GFN1-xTB (tight binding) gives AlB3N3As in R3m a single-crystal elastic constant C33 of 514.5 GPa, a single-crystal elastic constant C44 of 46.20 GPa, a ν_H of 0.320, a longitudinal sound speed in the polycrystalline material of 8.942 km s⁻¹, an aggregate shear-wave velocity V_S of 4.599 km s⁻¹ and a θ_D from the mean sound velocity of 733.7 K.
SevenNet-l3i5 (machine-learned potential) predicts that RuNiCu4 in P4/mmm has a polycrystalline shear modulus in the Voigt-Reuss-Hill approximation of 49.20 GPa, a Hill-averaged Young's modulus of 135.8 GPa, a single-crystal elastic constant C11 of 257.5 GPa, a single-crystal elastic constant C12 of 138.9 GPa, a single-crystal elastic constant C13 of 173.9 GPa and a single-crystal elastic constant C33 of 209.6 GPa.